DFT results

CdHgSeTe (Pmm2), under biaxial strain of +3% in the (010) plane, other dimensions fixed; DFT-r2SCAN; calculated band gap: 0.0 eV
NbRh2Co (P4/mmm); SCAN+rVV10; density of states within about 0.2 eV of the Fermi level: 0.545 states/eV per atom; mean Fermi velocity: 4.571 10⁵ m/s
NaSeO2F (P21/m); SevenNet-0 (machine-learned potential); lowest optical phonon at the zone centre (negative if imaginary): 26.69 cm⁻¹
MgGa2GeO6 (R3); HLE17; hole mass (harmonic mean over directions): 2.103 m_e
Ca2Ir2Al7Cd (P2/m), fixed Ba2Ir2Al7Cd cell; DFT-HSE06; density of states within about 0.4 eV of the Fermi level: 0.309 states/eV per atom
RbLiGeF6 (P312); PBEsol+D3 (remark: without LO-TO splitting); top optical phonon: 586 cm⁻¹
ZrTaGeSn (P3m1); PET-MAD-S 1.6 (machine-learned potential); lowest optical phonon at the zone centre (negative if imaginary): 42.14 cm⁻¹
UAsTe (P4/nmm); DFT-PBEsol; bulk modulus: 84 GPa
SmMn2Sn2 (I4/mmm), on the lattice of SmMn2Ge2; DFT-HSE06; calculated band gap: 0.0 eV
Au5Al2 (C2/c); SCAN; density of states within about 0.4 eV of the Fermi level: 0.262 states/eV per atom
PbMgS2 (I-42d); DFT-r2SCAN; volume: 28 Å³ per atom
Mg2MnSe3 (Imm2), pressure: 4 GPa; DFT (LDA); largest spin moment on one atom: 4.016 μB; magnetocrystalline anisotropy (positive for an easy axis): -0.018 meV/atom; magnetocrystalline anisotropy per volume (positive for an easy axis): -0.122 MJ/m³; orbital moment of the most magnetic element: 0.015 μB